First-principles data

Task: estimate the r2SCAN+D3(BJ)-ATM result for MgLa2Al [P4/mmm].
Answer: electronic DOS in a window of about ±0.2 eV centered on the Fermi energy 0.837 states/eV per atom and Fermi velocity averaged over the Fermi surface 2.706 10⁵ m/s